DFT results

* SnGeO4 [Pmn21], (100) surface, 6.2 Å film: PBEsol+D3(BJ) CBM depth below vacuum 6.35 eV
* NbSSe [P63mc, #186]: PBE+D3(BJ) E_f -1.01 eV atom⁻¹